Calculated properties

compound & case & functional & remark & result \\
\hline
Ir(111), with a quarter layer of O in fcc hollows (2×2) & I atom (bonded to Hf, and to 2 Ir of the surface; one of 2 alike) of intact adsorbed HfI4, coverage 0.98 per nm² & RPBE ΔSCF on r2SCAN+rVV10 geometries & not checked against measurements; partly dissociated, with a bond stretched by over 18%; at best metastable, as a reacted form is lower; a bond of the surface opens & core-level I 3d5/2 binding-energy shift (relative to I bonded to Hf in gaseous HfI4, after adding the adsorbate-free surface's work function) -1.26 eV \\
bare RuAl(110) surface & I atom (bonded to Ti, and to Ru of the surface) of intact adsorbed TiI4, surface coverage 1.00 nm⁻² & PBEsol ΔSCF on r2SCAN+rVV10 geometries & not checked against measurements; partly dissociated, with a bond stretched by over 18%; at best metastable, as a reacted form is lower & core-level I 3d5/2 binding-energy shift (relative to I bonded to Ti in gaseous titanium tetraiodide, after adding the adsorbate-free surface's work function) -1.79 eV \\
α-cristobalite SiO2(101) surface with 4.9 single silanol groups per nm² & I atom (bonded to Ti; one of 4 alike) of intact adsorbed TiI4, surface coverage 0.61 nm⁻² & r2SCAN ΔSCF on r2SCAN+rVV10 geometries & not checked against measurements & core-level I 3d5/2 binding-energy shift (relative to I bonded to Ti in gaseous titanium tetraiodide) -1.03 eV; initial-state part of the I 3d5/2 shift (relative to I bonded to Ti in gaseous titanium tetraiodide) -0.38 eV; final-state (screening) part of the I 3d5/2 shift (relative to I bonded to Ti in gaseous titanium tetraiodide) -0.65 eV \\